DFT results

Calculations on TaZrC2 (C2/m, No. 12) with PET-MAD-S 1.6 (machine-learned potential) yield a V/N of 12.0 Å3/atom. With SevenNet-l3i5 (machine-learned potential), we obtain for silver dicyanamide (Pnma, No. 62) (+3% biaxial strain in the (001) plane, other dimensions held) (remark: doubtful: it relaxed to a cell whose proportions differ from the given one's by over 8%) a strain energy per atom of 1.930 meV per atom and an average in-plane normal stress (+ tensile, − compressive) of 0.575 GPa. With rVV10, we obtain for C7H5Br2NO2 (P-1, No. 2) (at 1 GPa) a computed lowest direct bandgap of 2.647 eV. Calculations on ScMnPt2 (P4/mmm, No. 123) (-1.2% biaxial strain in the (001) plane) with WC (remark: doubtful) yield a strain energy per atom of 4.000 meV per atom.